Calculated properties

compound, case, functional, net atoms-in-molecules (AIM) charge of the adsorbate [e], "work function change upon adsorption, ΔΦ [eV]", highest harmonic vibrational frequency of the adsorbate [cm-1]
AlH3(N(CH3)3) adsorbed on Al-terminated θ-CuAl2(001) precovered with 15.7 Al per nm², 1.46 nm² cell, rev-vdW-DF2, -0.45, -0.95, 3046